Calculated properties

Task: estimate the PET-MAD, in a cluster expansion on structures that the potential relaxed and DFT didn't result for Pd4ScCa3 (P4/mmm) (pair: Ca Sc) (remark: not scaled to DFT).
Answer: energy of ordering from an MLFF-trained cluster expansion scaled to density functional theory 12 meV atom⁻¹